Computed values

Formula; Space group; System; Functional; Result
Lu3Y5O12; P1, No. 1; -; r²SCAN; "electron Frohlich coupling 1.84; electron polaron binding 135 meV; electron polaron mass 0.73 m_e; hole Frohlich coupling 5.82; mean longitudinal polar phonon 72 meV"
ZnGa2Te3Se; P1, No. 1; positive charge carriers (holes); r2SCAN + SOC; "highest power factor over relaxation time (300 K) 6.3 ×10¹⁰ W/(m K² s); highest power factor over relaxation time (600 K) 22 ×10¹⁰ W/(m K² s); highest power factor over relaxation time (900 K) 40 ×10¹⁰ W/(m K² s)"
TiRuTe; F-43m, No. 216; -; r²SCAN; "strongest infrared line 232 cm-1; strongest infrared line's intensity 2109 km/mol; total infrared intensity 2188 km/mol; highest polar longitudinal frequency 302 cm-1"
ordered Zr0.25Ti0.75N; Pm-3m, No. 221; -; r²SCAN; "rms displacement along one axis at 298 K (Zr) 0.047 Å; rms displacement along one axis at 298 K (Ti) 0.066 Å; rms displacement along one axis at 298 K (N) 0.060 Å"
SrCuSeF; P4/nmm, No. 129; electron carriers; r2SCAN + SOC; "highest power factor over relaxation time (300 K) 2.2 ×10¹⁰ W/(m K² s); highest power factor over relaxation time (600 K) 5.9 ×10¹⁰ W/(m K² s); highest power factor over relaxation time (900 K) 10 ×10¹⁰ W/(m K² s)"
AgSi2BO6; C2/c, No. 15; -; r²SCAN; "rms displacement at 298 K (Ag, a) 0.164 Å; rms displacement at 298 K (Ag, b) 0.158 Å; rms displacement at 298 K (Ag, c) 0.091 Å; rms displacement at 298 K (Si, a) 0.068 Å; rms displacement at 298 K (Si, b) 0.068 Å; rms displacement at 298 K (Si, c) 0.066 Å"
Heusler Co2TiSn; -; -; GGA-PBEsol; "current weighted mean free path at 300 K 7.8 nm; currents spin polarisation towards the majority 100 %"
Ga4V2O9; P-3c1, No. 165; at 300 K; r2SCAN+U; "lattice thermal conductivity (a) 4.8 W/(m K); lattice thermal conductivity (b) 4.8 W/(m K); lattice thermal conductivity (c) 7.8 W/(m K)"